a-InGaZnO4 cooled at a rate of 3 × 10¹² K/s, O atom (bonded to 2 In, 1 Ga and 1 Zn; 2.70 Å from the defect) at an O vacancy holding one H (charge -1; as H on metal; the missing O was bonded to 2 Ga and 1 Zn; nearest metals Zn at 1.4 Å, Ga at 1.4 Å, Ga at 2.0 Å, Zn at 3.4 Å and Zn at 3.7 Å); HSE06 on r2SCAN geometries (remark: such values missed their lab check; a learned potential made the glass; it may ionize in a larger cell; metals trap two of the electrons, and in HSE06 such forms are almost never as stable as charge +1); quadrupole coupling C_Q of ¹⁷O: 2.66 MHz
amorphous SiO2 surface with an OH density of 4.1 nm⁻², reaction C2H2N3* + H2 → triazole + H* at a full inhibitor layer of 1,2,4-triazole (bound by triazole + OH* → C2H2N3* + H2O; 3.4 per nm²), surface cell area 1.45 nm², p = 10 Pa; transition-state theory on HSE06-D3(BJ)//r2SCAN+rVV10 (remark: r2SCAN+rVV10 missed its lab check on layers' densities and losses; one patch of a glass that a learned potential made; the slab has a lower form); Arrhenius activation energy of the reaction from the adsorbed state (250 °C): 1.36 eV; log10 of the rate constant of the reaction from the adsorbed state in s⁻¹ (250 °C): -2.5; log10 of the reverse rate constant in s⁻¹ (250 °C): -0.2; Arrhenius activation energy of desorption of the gaseous product (250 °C): 0.61 eV; log10 of the rate constant of desorption of the gaseous product in s⁻¹ (250 °C): 10.4; log10 of the reaction probability per collision (250 °C): -15.3